Computed values

r2SCAN+rVV10 gives a substrate-free Hf0.5Zr0.5O2 film 8 cation layers thick, cut parallel to the (110) plane of the monoclinic P21/c crystal (Hf and Zr ordered on alternate planes, 3 peroxide-forming O added to each side of the 38 Å² slab cell) (remark: not checked against measurements; rough) an energy of an S = 1 state with respect to the S = 0 state of 3.2 eV.
r2SCAN+rVV10 gives a freestanding (0001)-oriented film of wurtzite GaN (P63mc, 6 cation layers thick) (2 × 2 in-plane supercell, 1 N³⁻ added at the face P points toward and 1 removed at the opposite face, per 35 Å²) (remark: not checked against measurements; unsure, as the film's gap is nearly or fully closed in r2SCAN+rVV10; rough) an energy of an S = 1 state with respect to the S = 0 state of 0.8 eV.